According to r2SCAN, La₂W₃O₁₂ (No. 15) (600 K) has a median free path ℓ of the phonons that carry heat of 6.7 nm, a median speed of heat-carrying phonons of 1.9 km/s and a thermal-conductivity-weighted median phonon lifetime of 3.2 ps.
According to r2SCAN, Y₂GeO₅ (No. 14) (300 K) has a median free path ℓ of the phonons that carry heat of 38 nm, a median speed of heat-carrying phonons of 3.3 km/s and a thermal-conductivity-weighted median phonon lifetime of 8.9 ps.
At the r2SCAN level, Y3ONS2 (C2/m) (at 600 K) shows a median free path ℓ of the phonons that carry heat of 25 nm, a median speed of heat-carrying phonons of 3.1 km/s and a thermal-conductivity-weighted median phonon lifetime of 7.6 ps.
According to r2SCAN, Ca6ZrS8 (Fm-3m) (at 300 K) has a median free path ℓ of the phonons that carry heat of 34 nm, a median speed of heat-carrying phonons of 3.0 km/s and a thermal-conductivity-weighted median phonon lifetime of 11 ps.